DFT results

According to DFT-HSE06, the (110) surface of In3Se4 (space group C2/m) (3.8 Å film) (remark: doubtful: a missing or small moment may come from starting with too little spin, or none) has a calculated VBM–CBM gap of 0.00 eV. Experiment gives In3Se4 (phase not stated) an optical gap of 0.55 eV (approximate, self-doped n-type).
According to DFT-r2SCAN, Al substituting for Zn (site 2 of 2) in CdZnO2 (space group P2) (1 in 6) has a substitution energy E_sub of -3.86 eV.
At the DFT-r2SCAN level, a (100) slab of Al5P2As3 (space group C2) (4.4 Å film) shows a surface energy of 1.64 J m⁻².
At the HSE12s level, a (010) slab of ZnGaNO (space group Pmc2_1) (5.6 Å film) shows an ionization potential (IP) of 6.62 eV.
According to DFT-PBEsol, Ca3Mg4La (space group P4/mmm) (remark: without LO-TO splitting) has a highest optical phonon frequency at Γ of 206 1/cm.
At the DFT-PBEsol level, a (110) slab of Ti2NbCo (space group P4/mmm) (6.4 Å film) shows a density of states within about 0.2 eV of the Fermi energy of 1.402 states/eV per atom.
At the DFT-HSE06 level, a (11-20) slab of MgCd3SeTe3 (space group P3m1) (11.3 Å film) shows a conduction band minimum below the vacuum level of 3.69 eV.
According to DFT (LDA), RbBrF2 (space group R-3m) has a mh* (harmonic average over directions) of 2.746 m_0.